{"formula": "β-N₄Si₃", "sg": "P6₃/m", "case": "temperature: 300, bands: hse06, carriers: electrons, doping: 19", "xc": "AMSET (r2SCAN's bands fitted to HSE06's, with spin-orbit coupling)", "electron POP scattering rate at 300 K (undoped crystal) [per ps]": 5.7}